Computed values

Calculations on a Zn atom (bonded to 4 O; 3.36 Å from the defect) at interstitial H (charge -1; as H on metal; nearest metals In at 1.9 Å, In at 2.1 Å, Ga at 3.1 Å, Ga at 3.1 Å and Zn at 3.4 Å) in low-density non-crystalline InGaZnO₄ (mass density 5.24 g/cm³) with HSE06 on r2SCAN geometries (remark: such values missed their lab check; a learned potential made the glass; usually not the lowest form at this charge) yield a quadrupole coupling C_Q of ⁶⁷Zn of 25.9 MHz.